Simulation summary

[HSE06] Zn3CdS2Se2 [Cm, monoclinic], (010) facet, slab thickness = 9.9 Å: mean nearest-neighbor separation = 2.364 Å, distance between the top and bottom atomic planes of the slab = 8.460 Å, shortest nearest-neighbor distance = 2.258 Å
[HSE06] Pd3S [Cmcm], P substituting for S, 25% P: near-Fermi-level density of states (DOS, window half-width ≈ 0.4 eV) = 0.343 states/eV per atom
[SG4] ordered CaMg0.5Zn1.5 [P63/mmc, hexagonal], Cu replacing Mg, substitution level 1/6: near-Fermi-level density of states (DOS, window half-width ≈ 0.4 eV) = 0.538 states/eV per atom
[PET-OMat-S (machine-learned potential)] CuAuRh2Sc4 [R-3m, rhombohedral], Pd replacing Cu, substitution level 1/4: substitution energy = -1.21 eV
[r²SCAN] potassium lanthanum sulfide [R-3m, rhombohedral], (11-20) facet, slab thickness = 6.4 Å: electron affinity χ = 2.01 eV
[MS-B86bl] Nb4C2SiSn [P-6m2, hexagonal], neutral Si antisite on the Sn site, 32-atom supercell, elemental reference states (remark: doubtful: it includes the strain energy of another functional's geometry): defect formation energy = 0.21 eV
[PBEsol] AlCa2GeAs [P21/m, monoclinic], (010) facet, slab thickness = 8.5 Å: electron affinity χ = 3.27 eV
[SCAN+rVV10] LiZn2AlO4 [I-42m], Pb substituting for Al, 1 in 5: cell spin magnetic moment = 1 μB, maximum site-projected spin moment = 0.159 μB
[MACE-MPA-0 (machine-learned potential)] Co7Mn [Fm-3m, cubic], neutral C interstitial, supercell of 32 atoms, under cobalt-rich conditions: defect formation energy = 0.72 eV
[HSE06] CuTaGe2 [P4/nmm, tetragonal], neutral Cu antisite on the Ta site, 32-atom supercell, elemental reference states (remark: doubtful: it includes the strain energy of another functional's geometry): defect formation energy = 2.32 eV
[r²SCAN] PtNi4Sc [Cmmm, orthorhombic]: calculated E_gap = 0.00 eV
[HSE06] AlB2SbAs2 [Cm, monoclinic] (remark: doubtful: it relaxed to a cell whose proportions differ from the given one's by over 8%): average volume per atom = 17.9 Å3/atom
[r2SCAN+D3(BJ)] Sb4SSe3Te2 [Cm, monoclinic]: calculated largest gap near EF = 0.475 eV, calculated electronic gap between occupied and empty levels = 0.475 eV
[BEEF-vdW] Cu3Ni [P4/mmm, tetragonal]: near-Fermi-level density of states (DOS, window half-width ≈ 0.4 eV) = 0.722 states/eV per atom
[r²SCAN] Pd2ZrMg [Fm-3m, cubic], (110) facet, slab thickness = 11.4 Å: near-Fermi-level density of states (DOS, window half-width ≈ 0.2 eV) = 0.681 states/eV per atom
[HSE06] TiAl5 [Cmmm] (remark: doubtful: it includes the strain energy of another functional's geometry): formation energy = -0.21 eV/atom
[PBEsol] Pd2Rh9Ir3Cr2 [Fmm2, orthorhombic]: average volume per atom = 13.5 Å3/atom
[r²SCAN] Ru7Hf4Ge6 [Im-3m, cubic]: lattice parameter a = 8.104 Å
[r2SCAN+SOC] FrLuS2 [R-3m], (11-20) surface, 7.9 Å film: surface energy per unit area = 0.49 J/m²
[TM] MoCr2WZr2 [C2/m, monoclinic]: near-Fermi-level density of states (DOS, window half-width ≈ 0.4 eV) = 0.707 states/eV per atom, Zr2WMo3–Zr2WCr3 mixing energy (R-3m endmembers as reference) = 10.25 meV atom⁻¹
[PBEsol] MnCu2AgSe4 [I-42m, tetragonal], Pt replacing Mn, substitution level 1/4: near-Fermi-level density of states (DOS, window half-width ≈ 0.4 eV) = 0.567 states/eV per atom, degree of spin polarisation around EF = 29.56 %, cell spin magnetic moment = 7.199 μB, maximum site-projected spin moment = 2.957 μB
[PET-OMat-S+D3(BJ) (machine-learned potential)] Bi2Sb4SeTe8 [Cm, monoclinic], nanosheet, 1-layer slab: formation energy = -0.10 eV/atom
[MVS] SnAg5Mg4 [P4/mmm, tetragonal], (110) facet, slab thickness = 9.6 Å: electron work function = 4.08 eV
[LAK] zirconium ruthenium phosphide [P31m, trigonal] (remark: doubtful: the average over energy may be far from the value at the Fermi level itself, and can even change the other way): near-Fermi-level density of states (DOS, window half-width ≈ 0.4 eV) = 0.466 states/eV per atom
[WC] chromium gallium carbide MAX phase, Zr replacing Ga, substitution level 1/8 (remark: doubtful: it includes the strain energy of another functional's geometry): substitution energy = -0.21 eV
[LDA] Pt2HfS3Se3 [P3m1, trigonal], neutral vacancy on the Se sublattice (site 1 of 3), 36-atom supercell, elemental reference states (remark: doubtful: it includes the strain energy of another functional's geometry): defect formation energy = 2.19 eV
[MS0] Ca6PtO8 [Fm-3m], neutral Li interstitial, 30-atom cell: photon energy at which the absorption coefficient reaches 10 μm⁻¹ = 2.078 eV, reflectivity at 589 nm = 21.44 %, refractive index at a wavelength of 589 nm = 2.573, extinction coefficient κ (λ = 589 nm) = 0.578, refractive index at a wavelength of 193 nm = 1.861, extinction coefficient κ (λ = 193 nm) = 1.342
[HSE06] magnesium selenite [Pnma, orthorhombic], (100) facet, slab thickness = 5.9 Å: calculated smallest direct gap = 4.957 eV
[OFR2] TiAu2Al [P4/mmm]: near-Fermi-level density of states (DOS, window half-width ≈ 0.2 eV) = 0.496 states/eV per atom, average band velocity magnitude at EF = 5.763 10⁵ m/s, degree of spin polarisation around EF = 18.31 %, maximum site-projected spin moment = 0.784 μB
[r2SCANh] Mo4S5Se3 [P3m1], neutral Se vacancy (site 3 of 3), 36-atom cell: calculated largest gap near EF = 0.400 eV, calculated electronic gap between occupied and empty levels = 0.400 eV
[r²SCAN] Ba4N2HBr [R-3m], (11-20) surface, 10.0 Å film: distance between the top and bottom atomic planes of the slab = 9.131 Å, shortest nearest-neighbor distance = 2.470 Å
[r²SCAN] BiZr2Sc2As [I4mm, tetragonal], Sn replacing Bi, substitution level 1/5: substitution energy = -0.13 eV